Calculated properties

compound	system	theory	remark	result
baddeleyite (ZrO2)	Mo(Zr) defect, charge -1, spin 3/2, about C1 symmetry, nucleus: O with 2 Zr at 2.04 to 2.08 Å and 1 Mo at 2.06 Å, 2.06 Å from the atom with the most spin	r²SCAN on HSE06 geometries	the sign means little, as η is near 1	C_Q(¹⁷O) -1.35 MHz
alpha-Al2O3	Si(Al)-Si(Al) associate, charge -1, spin 1/2, about C3 symmetry, nucleus: O with 1 Si at 1.79 Å and 3 Al at 1.85 to 2.03 Å, 1.79 Å from the atom with the most spin, mean of 3 alike	r²SCAN on HSE06 geometries	this charge is never the stable one	C_Q(¹⁷O) 1.88 MHz; net unpaired spin inside the atomic Voronoi polyhedron 0.069 electrons